- film of Co$_2$AlSi$_2$ (11$\bar{2}$0) on Y$_2$S$_3$ (10$\bar{1}$): r²SCAN+rVV10 shortest interfacial contact distance 2.31 angstrom, interface dipole potential 0.795 eV
- film of SrTl (100) on CuInO$_2$ (01$\bar{1}$2): r²SCAN+rVV10 shortest interfacial contact distance 2.40 angstrom, interface dipole potential -1.24 eV